{"compound": "Ba6S5Te", "space_group": "C2/m, #12", "system": "neutral H in an interstitial position, 36-atom cell", "method": "HSEsol", "calculated largest energy gap near the Fermi level [eV]": 1.256, "calculated gap between the highest occupied and lowest unoccupied levels [eV]": 1.256, "M_tot per cell [Bohr magnetons]": 1, "highest spin moment of any atom [Bohr magnetons]": 0.275}
{"compound": "SnTi4N2O (11-20) surface", "space_group": "P-6m2, #187", "system": "6.1 Å film", "method": "HISS", "calculated electronic band gap [eV]": 0.00}
{"compound": "Rb2Cs2OAt2", "space_group": "I4/mmm, #139", "method": "PET-MAD-S 1.6 (machine-learned potential)", "C44 [GPa]": 3.92, "Poisson's ratio νH in the Hill approximation": 0.228}
{"compound": "Mo3BaTe3", "space_group": "P6_3/m, #176", "method": "r²SCAN+D3(BJ)", "enthalpy of formation [eV/atom]": -0.72}
{"compound": "NbTa2Si2 (100) surface", "space_group": "P4/mbm, #127", "system": "13.4 Å film", "method": "LDA", "vacuum work function [eV]": 4.35}
{"compound": "BaMgAuZn", "space_group": "R3m", "system": "(11-20) surface, 4.7 Å film", "method": "rev-vdW-DF2", "vacuum work function [eV]": 2.68}
{"compound": "PdFeSb4", "space_group": "P2_1/c, #14", "method": "r2SCAN", "DOS near EF (about ±0.4 eV) [states/eV per atom]": 0.593}
{"compound": "Ni4Ti3Ge2Si2", "space_group": "Immm, #71", "method": "TM", "remark": "doubtful: it includes the strain energy of another functional's geometry", "enthalpy of formation [eV/atom]": -0.80}
{"compound": "NaPbIrH6", "space_group": "F-43m", "system": "(110) surface, 5.2 Å film", "method": "r2SCAN", "surface energy γ [J m⁻²]": 0.23}
{"compound": "Mn12Ti", "space_group": "C2/m, #12", "system": "neutral Mn vacancy (12-fold site), 26-atom cell, Ti-rich", "method": "LDA", "remark": "doubtful: it includes the strain energy of another functional's geometry", "E_form [eV]": 2.10}
{"compound": "SnPbTe2", "space_group": "Amm2, #38", "method": "rev-vdW-DF2", "calculated electronic band gap [eV]": 0.25}
{"compound": "Pb6S5Te", "space_group": "C2/m, #12", "method": "HSE06", "enthalpy of formation [eV/atom]": -0.53}
{"compound": "Sn2CaS3", "space_group": "I4/mmm, #139", "system": "Al at the Sn position, 1 in 10", "method": "HSE06", "calculated largest energy gap near the Fermi level [eV]": 0.423, "calculated gap between the highest occupied and lowest unoccupied levels [eV]": 0.000}
{"compound": "CuAgBa2 (11-20) surface", "space_group": "R3m, #160", "system": "4.6 Å film", "method": "r2SCAN", "⟨dNN⟩ [angstrom]": 2.880, "slab thickness between the outermost nuclei [angstrom]": 2.491, "min. internuclear distance [angstrom]": 2.570}
{"compound": "AgPd2Se4", "space_group": "Fd-3m, #227", "system": "neutral Ag-on-Pd antisite, 56-atom cell, from the pure elements", "method": "SCAN+rVV10", "remark": "doubtful: it includes the strain energy of another functional's geometry", "E_form [eV]": 1.08}
{"compound": "HgCd2O3 (11-20) surface", "space_group": "R-3m, #166", "system": "3.4 Å film", "method": "vdW-DF2", "calculated min. direct gap [eV]": 0.941}